Relaxed structures from a DFT study of the reaction Te (adatom) + As (top layer) → Te (top layer) + As (adatom) (incorporation of an adatom) on clean AlAs(110)

They can include metastable forms, forms that only their symmetry keeps from distorting, and reference structures, such as a clean host or a free molecule. Many lattices were held, and may come from another functional. Learned potentials proposed many of the starting structures, and made any amorphous part.

A slab (30 Al, 30 As, 12 H and 1 Te atoms), relaxed in r2SCAN+rVV10 with the first 24 atoms held:
73
Lattice="12.0183 0 0 0 11.331 0 0 0 22.5" pbc="T T F"
H 0 0.912 6
H 4.006 0.912 6
H 8.012 0.912 6
H 2.003 3.366 6.041
H 6.009 3.366 6.041
H 10.015 3.366 6.041
H 0 6.578 6
H 4.006 6.578 6
H 8.012 6.578 6
H 2.003 9.031 6.041
H 6.009 9.031 6.041
H 10.015 9.031 6.041
Al 0 0 7.29
Al 4.006 0 7.29
Al 8.012 0 7.29
As 2.003 4.249 7.29
As 6.009 4.249 7.29
As 10.015 4.249 7.29
Al 0 5.665 7.29
Al 4.006 5.665 7.29
Al 8.012 5.665 7.29
As 2.003 9.915 7.29
As 6.009 9.915 7.29
As 10.015 9.915 7.29
Al 6.009 8.412 9.236
As 0.001 1.346 9.323
As 3.996 1.356 9.311
As 8.023 1.362 9.305
Al 1.997 2.76 9.266
Al 6.009 2.757 9.263
Al 10.024 2.765 9.272
As 0 6.994 9.331
As 4 7.001 9.32
As 8.015 7.003 9.308
Al 1.996 8.425 9.273
Al 10.018 8.423 9.266
As 6.016 9.908 11.187
As 2.006 4.127 11.321
As 6.015 4.115 11.306
As 10.014 4.114 11.331
Al 4.015 5.539 11.275
Al 8.023 5.542 11.26
Al 12.007 5.551 11.303
As 1.978 9.842 11.306
As 10.027 9.85 11.286
Al 3.98 11.263 11.281
Al 8.041 11.288 11.284
Al 12.009 11.308 11.339
Al 6.031 8.4 13.094
As 4.021 7.023 13.186
As 8.014 7.002 13.176
As 8.008 1.321 13.35
As -0.001 7.035 13.264
Al 2.024 8.425 13.347
Al 9.992 8.425 13.311
As 4.035 1.287 13.354
As 11.98 1.424 13.395
Al 2.042 2.753 13.389
Al 6.014 2.786 13.416
Al 9.938 2.894 13.523
Al 11.804 5.307 14.929
Al 3.934 10.72 14.867
Al 0.008 10.822 14.852
Al 8.133 10.758 14.851
Al 7.687 5.673 15.208
Al 4.626 5.824 15.213
As 6.05 9.533 15.316
As 6.024 3.903 15.526
As 1.962 9.572 15.543
As 10.076 9.561 15.519
As 9.793 4.246 15.591
Te 2.122 4.292 15.591
As 6.132 7.333 16.554

A slab (30 Al, 30 As, 12 H and 1 Te atoms), relaxed in r2SCAN+rVV10 with the first 24 atoms held:
73
Lattice="12.0183 0 0 0 11.331 0 0 0 22.5" pbc="T T F"
H 0 0.912 6
H 4.006 0.912 6
H 8.012 0.912 6
H 2.003 3.366 6.041
H 6.009 3.366 6.041
H 10.015 3.366 6.041
H 0 6.578 6
H 4.006 6.578 6
H 8.012 6.578 6
H 2.003 9.031 6.041
H 6.009 9.031 6.041
H 10.015 9.031 6.041
Al 0 0 7.29
Al 4.006 0 7.29
Al 8.012 0 7.29
As 2.003 4.249 7.29
As 6.009 4.249 7.29
As 10.015 4.249 7.29
Al 0 5.665 7.29
Al 4.006 5.665 7.29
Al 8.012 5.665 7.29
As 2.003 9.915 7.29
As 6.009 9.915 7.29
As 10.015 9.915 7.29
Al 2.003 8.414 9.239
As 8.012 1.347 9.324
As 4.02 1.36 9.307
As 12.004 1.36 9.307
Al 2.003 2.748 9.255
Al 6.02 2.767 9.273
Al 10.004 2.767 9.273
As 4.01 7.004 9.314
As 8.012 6.987 9.333
As 12.015 7.004 9.314
Al 6.022 8.423 9.268
Al 10.003 8.423 9.268
As 2.001 9.917 11.191
As 2.003 4.119 11.297
As 6.014 4.107 11.337
As 10.009 4.108 11.336
Al 4.029 5.529 11.257
Al 11.995 5.528 11.257
Al 8.011 5.552 11.315
As 6.042 9.852 11.289
As 9.979 9.852 11.289
Al 4.048 11.266 11.272
Al 11.972 11.266 11.272
Al 8.011 0.013 11.362
As 0.004 7.02 13.15
Al 2.001 8.397 13.088
As 3.999 7.02 13.15
Al 2.002 2.616 13.26
As 8.01 7.017 13.281
Al 6.006 8.416 13.308
Al 10.016 8.415 13.306
As 4.047 1.281 13.352
As 11.975 1.283 13.351
As 8.011 1.468 13.431
Al 5.958 2.915 13.547
Al 10.063 2.916 13.546
Al 4.099 10.705 14.858
Al 11.919 10.707 14.856
Al 8.009 10.836 14.853
Al 8.011 5.267 14.973
Al 0.225 5.793 15.237
Al 3.779 5.793 15.238
As 1.999 9.496 15.328
As 6.065 9.55 15.519
As 9.954 9.551 15.516
Te 2.002 3.81 15.581
As 5.861 4.318 15.583
As 10.161 4.318 15.582
As 2.001 7.248 16.517

A slab (30 Al, 30 As, 12 H and 1 Te atoms), relaxed in r2SCAN+rVV10 with the first 24 atoms held:
73
Lattice="12.0183 0 0 0 11.331 0 0 0 22.5" pbc="T T F"
H 0 0.912 6
H 4.006 0.912 6
H 8.012 0.912 6
H 2.003 3.366 6.041
H 6.009 3.366 6.041
H 10.015 3.366 6.041
H 0 6.578 6
H 4.006 6.578 6
H 8.012 6.578 6
H 2.003 9.031 6.041
H 6.009 9.031 6.041
H 10.015 9.031 6.041
Al 0 0 7.29
Al 4.006 0 7.29
Al 8.012 0 7.29
As 2.003 4.249 7.29
As 6.009 4.249 7.29
As 10.015 4.249 7.29
Al 0 5.665 7.29
Al 4.006 5.665 7.29
Al 8.012 5.665 7.29
As 2.003 9.915 7.29
As 6.009 9.915 7.29
As 10.015 9.915 7.29
As 4.012 1.348 9.311
As 8.012 1.343 9.323
As 12.014 1.347 9.312
Al 2.003 2.75 9.251
Al 6.015 2.763 9.271
Al 10.011 2.761 9.269
As 4.011 7.015 9.31
As 8.013 7 9.32
As 12.015 7.014 9.311
Al 2.003 8.422 9.261
Al 6.02 8.423 9.263
Al 10.006 8.422 9.262
As 10.007 4.148 11.306
As 2.003 4.197 11.253
As 6.017 4.15 11.306
Al 4.036 5.588 11.279
Al 8.014 5.586 11.305
Al 11.986 5.586 11.279
As 2.004 9.831 11.28
As 6.028 9.813 11.297
As 9.997 9.811 11.299
Al 4.028 11.228 11.262
Al 11.997 11.227 11.262
Al 8.014 11.282 11.324
Al 2.004 2.669 13.155
As 4.041 1.337 13.257
As 11.984 1.337 13.257
As 8.012 1.418 13.342
As 0.021 6.994 13.261
As 3.987 6.996 13.259
As 8.014 7.021 13.308
Al 2.002 8.439 13.339
Al 10.034 2.849 13.432
Al 5.987 2.853 13.433
Al 5.995 8.426 13.367
Al 10.031 8.423 13.369
Al 0.007 10.823 14.821
Al 4.004 10.822 14.819
Al 8.015 10.846 14.834
Al 8.014 5.207 14.915
Al 0.069 5.484 15.175
Al 3.945 5.489 15.174
As 2.005 9.653 15.489
As 6.009 9.668 15.491
As 10.019 9.669 15.492
As 5.947 4.099 15.561
As 10.079 4.098 15.561
Te 2.006 3.348 15.734
As 2.006 5.842 16.667

A slab (30 Al, 30 As, 12 H and 1 Te atoms), relaxed in r2SCAN+rVV10 with the first 24 atoms held:
73
Lattice="12.0183 0 0 0 11.331 0 0 0 22.5" pbc="T T F"
H 0 0.912 6
H 4.006 0.912 6
H 8.012 0.912 6
H 2.003 3.366 6.041
H 6.009 3.366 6.041
H 10.015 3.366 6.041
H 0 6.578 6
H 4.006 6.578 6
H 8.012 6.578 6
H 2.003 9.031 6.041
H 6.009 9.031 6.041
H 10.015 9.031 6.041
Al 0 0 7.29
Al 4.006 0 7.29
Al 8.012 0 7.29
As 2.003 4.249 7.29
As 6.009 4.249 7.29
As 10.015 4.249 7.29
Al 0 5.665 7.29
Al 4.006 5.665 7.29
Al 8.012 5.665 7.29
As 2.003 9.915 7.29
As 6.009 9.915 7.29
As 10.015 9.915 7.29
Al 6.012 8.411 9.245
As -0.001 1.338 9.328
As 4.002 1.353 9.307
As 8.017 1.358 9.303
Al 1.998 2.754 9.259
Al 6.01 2.76 9.264
Al 10.02 2.76 9.263
As -0.001 7.001 9.326
As 4 7.008 9.312
As 8.018 7.005 9.314
Al 1.998 8.428 9.277
Al 10.016 8.428 9.273
As 6.018 9.869 11.213
As 1.999 4.149 11.308
As 6.013 4.146 11.305
As 10.012 4.133 11.316
Al 4.013 5.569 11.271
Al 8.018 5.577 11.285
Al 12.002 5.586 11.311
As 2.001 9.819 11.313
As 10.007 9.824 11.3
Al 12.011 11.24 11.307
Al 3.996 11.252 11.273
Al 8.028 11.273 11.276
Al 2.04 2.607 13.242
As 4.023 7.091 13.208
As 4.06 1.25 13.313
As 7.983 1.269 13.313
As 11.993 1.315 13.346
As 8 7.051 13.253
As 12.013 7.11 13.273
Al 6.029 8.548 13.268
Al 6.018 2.731 13.36
Al 9.969 2.722 13.375
Al 9.969 8.526 13.427
Al 2.031 8.532 13.452
Al 7.991 5.22 14.811
Al 4.255 5.336 14.792
Al 11.807 5.296 14.795
Al 12.006 10.806 14.961
Al 4.18 10.936 15.168
Al 7.827 10.955 15.162
As 6.051 3.977 15.522
As 9.956 3.996 15.511
Te 2.027 4.083 15.544
As 5.991 9.16 15.611
As 2.055 9.719 15.586
As 9.941 9.711 15.569
As 6.006 0.098 16.726

A slab (30 Al, 30 As, 12 H and 1 Te atoms), relaxed in r2SCAN+rVV10 with the first 24 atoms held:
73
Lattice="12.0183 0 0 0 11.331 0 0 0 22.5" pbc="T T F"
H 0 0.912 6
H 4.006 0.912 6
H 8.012 0.912 6
H 2.003 3.366 6.041
H 6.009 3.366 6.041
H 10.015 3.366 6.041
H 0 6.578 6
H 4.006 6.578 6
H 8.012 6.578 6
H 2.003 9.031 6.041
H 6.009 9.031 6.041
H 10.015 9.031 6.041
Al 0 0 7.29
Al 4.006 0 7.29
Al 8.012 0 7.29
As 2.003 4.249 7.29
As 6.009 4.249 7.29
As 10.015 4.249 7.29
Al 0 5.665 7.29
Al 4.006 5.665 7.29
Al 8.012 5.665 7.29
As 2.003 9.915 7.29
As 6.009 9.915 7.29
As 10.015 9.915 7.29
Al 6.009 2.747 9.248
As -0.001 1.333 9.329
As 4 1.342 9.318
As 8.016 1.345 9.311
Al 1.998 2.755 9.266
Al 10.019 2.758 9.269
As 0.001 7.011 9.32
As 4.002 7.018 9.308
As 8.015 7.02 9.302
Al 2.001 8.43 9.27
Al 6.009 8.428 9.265
Al 10.016 8.428 9.263
As 6.015 4.191 11.232
As 1.999 4.171 11.295
As 10.01 4.152 11.303
Al 4.006 5.592 11.276
Al 8.025 5.6 11.272
Al 12 5.582 11.292
As 2.002 9.805 11.322
As 6.012 9.825 11.292
As 10.008 9.808 11.303
Al 4.005 11.241 11.287
Al 8.017 11.25 11.281
Al 12.011 11.244 11.315
As 4.051 1.375 13.279
As 8.008 1.372 13.268
As 11.991 1.385 13.321
Al 2.022 2.724 13.289
Al 6.042 2.855 13.283
As 4.035 6.978 13.274
As 7.978 6.953 13.285
As 12.005 7.043 13.286
Al 9.977 2.832 13.414
Al 2.038 8.421 13.406
Al 6.02 8.433 13.359
Al 9.956 8.422 13.375
Al 4.03 10.85 14.832
Al 12.014 10.825 14.832
Al 7.997 10.859 14.829
Al 11.775 5.283 14.897
Al 7.821 5.328 15.129
Al 4.378 5.436 15.125
As 2.018 9.691 15.508
As 6.015 9.666 15.498
As 9.998 9.676 15.491
As 5.957 3.535 15.619
As 9.88 4.03 15.575
Te 2.032 4.124 15.609
As 6.101 5.817 16.773
